Computed values

1. CrTiP (space group P-62m, #189): optB88-vdW density of electronic states g(E) within roughly 0.2 eV on either side of the Fermi level 0.558 states/eV per atom